Calculated properties

* CoPt8 (I4/mmm): PBEsol+DMFT highest long-lived on-site d-electron moment in the paramagnetic (PM) phase 1.764 μ_B, largest equal-time local magnetic moment of any d shell 1.989 μ_B
* MoRuAu (Fmm2): PBEsol+DMFT highest long-lived on-site d-electron moment in the paramagnetic (PM) phase 0.235 μ_B, largest equal-time local magnetic moment of any d shell 1.793 μ_B, mass enhancement m*/m 1.262
* YV2Sn2 (I4/mmm): PBEsol+DMFT highest long-lived on-site d-electron moment in the paramagnetic (PM) phase 0.384 μ_B, largest equal-time local magnetic moment of any d shell 2.028 μ_B, mass enhancement m*/m 1.409
* VPd (Pmma), +1.5% strain along [100], no Poisson relaxation: PBEsol+DMFT highest long-lived on-site d-electron moment in the paramagnetic (PM) phase 0.872 μ_B, largest equal-time local magnetic moment of any d shell 2.148 μ_B, mass enhancement m*/m 1.804